First-principles data

According to r²SCAN+rVV10//rev-vdW-DF2, NH₂NH* → NHNH* + H* on Ru(10-15) (remark: the same calculation in rev-vdW-DF2 missed its lab check) has an activation barrier from the adsorbed reactant of 0.81 eV.
At the RPBE//rev-vdW-DF2 level, CH₂CO* → CH₂C* + O* on Ir(211) shows an activation barrier from the adsorbed reactant of 1.03 eV and an energy of the transition state relative to the gas-phase reactant of -0.52 eV.
At the RPBE//rev-vdW-DF2 level, the reaction cyclo[C(CF3)CHC(CF3)OSiO]* → SiOC(CF3)(CHC(CF3)(O))* on Rh(111) shows an activation barrier from the adsorbed reactant of 0.54 eV.
At the RPBE//rev-vdW-DF2 level, the reaction CHC(C)O* → CCO* + CH* on Mo(110) shows an activation barrier from the adsorbed reactant of 0.49 eV.